Computed values

Task: estimate the DFT-PBE result for BaSrHfZrO6 (P4/nmm) (remark: doubtful: it includes the strain energy of another functional's geometry).
Answer: formation energy -3.32 eV per atom

Task: estimate the DFT-PBE result for ordered AlAs0.25Sb0.75 (#215) (remark: without LO-TO splitting).
Answer: highest zone-center phonon 344 cm⁻¹

Q: What does DFT-PBE give for MgO6Pb2Te (#123) (P4/mmm site ordering, fraction of unlike pairs = 33%)?
A: The energy relative to the Fm-3m order is 126.9 meV/atom.

Task: estimate the HSE06@PBE result for the magnesium zinc sulfide Mg5ZnS6 (#146).
Answer: calculated band gap 4.12 eV

Task: estimate the LAK result for KAuZrS3 (Cmcm) (remark: doubtful).
Answer: hole mass (harmonic mean over directions) 0.726 m_e

As measured, AsO4Y (I41/amd) has a = 7.044, c = 6.248 Å (zircon) and a density of 4.87 g/cm³ (chernovite).
Task: estimate the DFT-PBE result for zircon-type AsO4Y (#141).
Answer: lattice constant a 7.150 Å, lattice constant c 6.360 Å, density 4.654 g/cm³ and mean distance to the nearest neighbour 1.820 Å

Task: estimate the DFT-PBE result for the magnesium zinc oxide MgZn2O3 (#156) (P3m1 site ordering, fraction of unlike pairs = 17%).
Answer: volume 12.3 Å³ per atom

Q: What does DFT-PBEsol give for ordered Hf0.25Zr0.25Ti0.5N (#65) (biaxially strained by +3% in the (001) plane)?
A: The calculated band gap is 0.00 eV.